formula; space group; case; method; remark; result
rhombohedral Al6SbAs5; R3, No. 146; -; DFT (r2SCAN); -; "harmonic mean of the directional hole effective masses 0.319 m_0; GH 41.43 GPa; Hill Young's modulus EH 104.2 GPa; C11 132.8 GPa; C12 47.97 GPa"
monoclinic Hg3AsI3; Pm, No. 6; -; mBJ; -; harmonic mean of the directional hole effective masses 0.187 m_0
tetragonal Na2LiSbSe4; I-4, No. 82; -; WC; -; harmonic mean of the directional hole effective masses 0.945 m_0
SeO2; Pmc21; +2% biaxial strain in the (010) plane; r2SCAN+D3(BJ); -; "harmonic mean of the directional hole effective masses 2.283 m_0; median of the energy distribution of optical transitions 7.200 eV; strain energy per atom 2.271 meV per atom; ⟨σ∥⟩ (tension positive) 1.534 GPa"
tetragonal perovskite potassium niobate; -; +5.4% shear strain between [110] and [001]; hybrid DFT (HSE06); doubtful; harmonic mean of the directional hole effective masses 1.424 m_0
monoclinic cesium aluminum sulfide CsAlS2; C2/c, No. 15; -2.25% uniaxial strain along [010], other dimensions held; DFT (PBEsol); -; "harmonic mean of the directional hole effective masses 1.849 m_0; strain energy per atom 1.368 meV per atom; stress along the uniaxial loading direction (positive for tension) -0.602 GPa"
C22H12S4; P-1; at 1 GPa; rVV10; doubtful: the cell isn't fully relaxed; harmonic mean of the directional hole effective masses 3.843 m_0
cubic scandium aluminum bromide ScAlBr6; Fm-3m, No. 225; -; TASK; doubtful; harmonic mean of the directional hole effective masses 1.089 m_0
rhombohedral KB2AsO6; R-3, No. 148; on the lattice of KB2SbO6; DFT (PBEsol); doubtful; harmonic mean of the directional hole effective masses 3.318 m_0
monoclinic C3H9ISn; P21/m, No. 11; -; HSE06+D3; doubtful; harmonic mean of the directional hole effective masses 3.436 m_0
triclinic C20H10N4O2; P-1, No. 2; at 2 GPa; r2SCAN+D3(BJ); -; harmonic mean of the directional hole effective masses 2.606 m_0
C11H13ClN2O; P-1; +1% uniaxial strain along [100]; r2SCAN+D3(BJ); doubtful; harmonic mean of the directional hole effective masses 5.362 m_0
Li2TlGaSe4; Aem2; -; DFT (PBEsol); doubtful; harmonic mean of the directional hole effective masses 0.690 m_0
monoclinic barium zirconium lead oxide BaZrPbO5; C2/c, No. 15; -0.5% biaxial strain in the (100) plane; DFT (r2SCAN); -; "harmonic mean of the directional hole effective masses 0.744 m_0; strain energy per atom 0.690 meV per atom; ⟨σ∥⟩ (tension positive) -1.019 GPa"
orthorhombic rubidium telluride RbTe; Pbam, No. 55; +2.4% uniaxial strain along [100]; DFT (LDA); -; "harmonic mean of the directional hole effective masses 0.555 m_0; strain energy per atom 1.370 meV per atom; stress along the uniaxial loading direction (positive for tension) 0.504 GPa"
monoclinic Mg2Ge3ZnO6; Pm, No. 6; -; r2SCAN+rVV10; -; "harmonic mean of the directional hole effective masses 1.298 m_0; median of the energy distribution of optical transitions 6.348 eV"
rhombohedral Be2Zn3S3Te2; R3m, No. 160; +1.8% shear strain between [0001] and [1-100]; DFT (PBEsol); -; "harmonic mean of the directional hole effective masses 0.285 m_0; strain energy per atom 0.565 meV per atom; tangential stress 0.492 GPa"
rhombohedral CsBrF2; R-3m, No. 166; -; AM05; doubtful; harmonic mean of the directional hole effective masses 3.788 m_0
Ga3Al2P4Sb; Imm2; -; SCAN; doubtful; harmonic mean of the directional hole effective masses 0.320 m_0
trigonal Sr2CN2Cl2; P-3m1, No. 164; -; DFT (PBEsol); doubtful; harmonic mean of the directional hole effective masses 2.713 m_0
monoclinic FePSe; P21/c, No. 14; -1.5% uniaxial strain along [001]; DFT (PBEsol); doubtful: the gap is so narrow that the bands may be inverted; harmonic mean of the directional hole effective masses 0.950 m_0
PdGeS2Se; C2/m; -; rev-vdW-DF2; -; harmonic mean of the directional hole effective masses 1.252 m_0
kyanite (Al2SiO5); -; -; DFT (r2SCAN); -; harmonic mean of the directional hole effective masses 2.409 m_0
rhombohedral cesium beryllium arsenide Cs4BeAs2; R-3m, No. 166; -; DFT (PBEsol); -; harmonic mean of the directional hole effective masses 1.059 m_0